MoW2 in I4/mmm, (101)-oriented surface, 11.9 Å film by r2SCAN+SOC -> DOS within ~0.2 eV of EF 0.684 states/eV per atom
monoclinic indium orthovanadate in C2/m, thallium substituting for indium (Tl_In) (site 1 of 2), 1 in 4 by r²SCAN -> energy of substitution 2.9 eV
HfNiPt2Si4 in Pm by v2-sregTM -> DOS within ~0.4 eV of EF 0.348 states/eV per atom
O6PtRa2Sc in Fm-3m, nitrogen substituting for oxygen (N_O), 1 in 24 by HSE06 (remark: doubtful: the cells may be in different spin or electronic states, so their differences needn't come from the stated change) -> DOS within ~0.4 eV of EF 0.407 states/eV per atom
As2Ga6P3Sb in Pmm2, neutral phosphorus monovacancy (V_P) (site 3 of 3), 24-atom cell by r²SCAN -> mean radial shift ⟨Δr⟩ of the defect's first neighbours (negative if inward) -0.093 angstrom, max. displacement of host atoms 1.102 angstrom
Ga6AlSn in P4/mmm, neutral Ga vacancy (next to 4 Al and 8 Ga), 32-atom cell, from the pure elements by PET-MAD-S 1.6 (machine-learned potential) (remark: doubtful: it relaxed to a cell whose proportions differ from the given one's by over 8%) -> formation energy -0.3 eV
CsBrF6 in R-3m, (11-20) surface, 8.6 Å film by PET-MAD-S 1.6 (machine-learned potential) -> surface energy per unit area 0.1 J/m^2
Hf6NO in P-31c by r2SCAN+SOC -> DOS within ~0.4 eV of EF 0.487 states/eV per atom
GaRhZn2 in P6_3/mmc, (0001)-oriented surface, 11.9 Å film by PBEsol -> surface energy per unit area 1.2 J/m^2
AgF4Pd in P2_1/c by SevenNet-l3i5 (machine-learned potential) (remark: without LO-TO splitting) -> maximum zone-center phonon frequency (no LO-TO splitting) 439 cm⁻¹
NbS6V2 in P-31m by r2SCAN+D3(BJ) -> mean atomic volume 18 A^3/atom
LaTiAlGe2 in I-4m2 by LDA -> DOS within ~0.2 eV of EF 0.752 states/eV per atom
ordered Hf0.75Ti0.25P in P3m1, (11-20)-oriented surface, 5.4 Å film by HSE06 -> DOS within ~0.2 eV of EF 0.296 states/eV per atom
AuInSe3Sn in Cmcm, (110)-oriented surface, 11.5 Å film by r²SCAN -> CBM depth below vacuum 4.8 eV
B2CCaPt2 in I4/mmm, neutral boron monovacancy (V_B), 30-atom cell by LDA -> DOS within ~0.4 eV of EF 0.227 states/eV per atom
trilead tetraoxide in Pbam, (100)-oriented surface, 6.8 Å film by LDA -> CBM depth below vacuum 4.9 eV
B2 IrSc, neutral scandium-on-iridium antisite (Sc_Ir), 32-atom cell, Ir-rich by PET-OMat-S (machine-learned potential) -> formation energy 4.3 eV
MnNbRh6 in P4/mmm, neutral rhodium-on-manganese antisite (Rh_Mn), 32-atom cell, from the pure elements by PBEsol -> formation energy 0.7 eV
Co8MoNiTa2 in P3m1 by r²SCAN -> lattice parameter along the a axis 4.677 angstrom, cell length c 7.786 angstrom
Al3LaO6 in C2/c by vdW-DF-cx -> theoretical maximum bandgap in the neighbourhood of the Fermi energy 4.083 eV, theoretical HOMO-LUMO gap 4.083 eV
Br9Cs5Nb2S4 in Immm, neutral interstitial niobium (Nb_i), 40-atom cell by HSE06 -> max. displacement of host atoms 1.749 angstrom
CaMg2Zn9 in C2/m, neutral Zn vacancy (site 2 of 3), 36-atom cell by r²SCAN -> DOS within ~0.4 eV of EF 0.275 states/eV per atom
CdGe2O7Sn in Imma, copper substituting for cadmium (Cu_Cd), 1 in 4 by BEEF-vdW -> net spin magnetisation per cell 1 Bohr magnetons, maximum spin magnetic moment on a single atom 0.588 Bohr magnetons
HfSe in I41md, P substituting for Se, 1 in 18 by r²SCAN -> theoretical HOMO-LUMO gap 0.000 eV